Relaxed structures from a DFT study of ZrI3 adsorbed on Si-terminated ZrSi2(021) (axes c < a < b)

They can include metastable forms and reference structures, such as a clean host or a free molecule. Learned potentials proposed many of the starting structures, and made any amorphous part.

A slab (I3Si36Zr19), relaxed in rev-vdW-DF2 with the first 30 atoms held:
58
Lattice="9.9472 0 0 -3.7619 9.2084 0 0 0 27.5" pbc="T T F"
Si 2.498 0.55 6
Si 4.559 3.619 6
Si 6.621 6.689 6
Si 7.399 1.712 6.352
Si -0.487 4.781 6.352
Si 1.575 7.851 6.352
Zr 9.669 0.187 7.045
Zr 1.783 3.256 7.045
Zr 3.845 6.326 7.045
Zr 4.782 1.242 7.301
Zr 6.844 4.311 7.301
Zr -1.041 7.381 7.301
Si -0.833 2.787 7.993
Si 1.229 5.856 7.993
Si 3.291 8.926 7.993
Si 2.007 0.879 8.345
Si 4.068 3.949 8.345
Si 6.13 7.018 8.345
Si 5.917 2.707 9.291
Si -1.969 5.777 9.291
Si 0.093 8.846 9.291
Si 8.756 0.8 9.642
Si 0.871 3.869 9.642
Si 2.932 6.939 9.642
Zr 3.141 2.345 10.335
Zr 5.202 5.414 10.335
Zr -2.683 8.484 10.335
Zr 6.14 0.33 10.591
Zr 8.202 3.4 10.591
Zr 0.316 6.469 10.591
Si 0.511 1.882 11.307
Si 2.575 4.954 11.307
Si 4.63 8.026 11.267
Si -2.453 6.102 11.638
Si 5.4 3.041 11.674
Si -0.411 9.198 11.674
Si 7.241 1.821 12.584
Si -0.6 4.857 12.574
Si 1.415 7.955 12.584
Si 2.238 2.951 13.007
Si 4.342 6.039 12.98
Si -3.587 9.045 12.979
Zr 6.678 4.454 13.613
Zr -1.235 7.481 13.612
Zr 4.561 1.391 13.734
Zr 3.725 8.634 13.857
Zr -0.401 2.471 13.951
Zr 1.684 5.575 13.952
Si 1.852 0.794 14.453
Si 4.088 4.124 14.453
Si 5.955 7.138 14.547
Si 7.007 1.955 14.914
Si -0.875 5.042 14.902
Si 1.201 8.121 14.913
Zr 2.262 2.932 15.921
I 4.386 1.509 17.053
I -0.253 2.225 17.136
I 1.975 5.534 17.132
